| compound | symmetry | system | method | remark | top optical phonon [cm-1] |
|---|---|---|---|---|---|
| Ag7 Tl1 | Fm-3m, No. 225 | - | HSE06 | without LO-TO splitting | 149 |
| Ge2 Pt2 Y1 | P4/nmm, No. 129 | P = 12 GPa | CHGNet 0.3.0 (machine-learned potential) | without LO-TO splitting | 245 |
| C21H12OTe2 | P2/c | - | r2SCAN+D3(BJ) | doubtful: the cells may differ in a second way, such as a distortion that only some of them made, so their differences needn't come from the stated change; without LO-TO splitting | 3197 |
| Al2 Fe1 Ni1 | P4/mmm, No. 123 | - | optB86b-vdW | without LO-TO splitting | 388 |
| B1 Fe1 Y1 | P4/nmm, No. 129 | - | PBEsol | without LO-TO splitting | 590 |
| Ag1 Co1 Cu1 Sn1 | Pmmm, No. 47 | - | r²SCAN | without LO-TO splitting | 210 |
| TiVInC | P63mc | - | SevenNet-0 (machine-learned potential) | without LO-TO splitting | 470 |
| Au2 Ga1 In1 Y4 | R-3m, No. 166 | - | PET-OMat-S (machine-learned potential) | without LO-TO splitting | 156 |
| Pd1 Ru2 Si2 | P4/mbm, No. 127 | - | PET-OMat-S (machine-learned potential) | without LO-TO splitting | 438 |
| K1 La1 O6 Ti2 | Amm2, No. 38 | initial space group Cm | PBEsol | without LO-TO splitting | 736 |
| PtZn2Cu4 | R3m | - | PET-OMat-S (machine-learned potential) | without LO-TO splitting | 243 |
| C₁₂H₄F₄Cl₂O₂ | P-1, No. 2 | P = 1 GPa | r2SCAN+D3(BJ) | without LO-TO splitting | 3216 |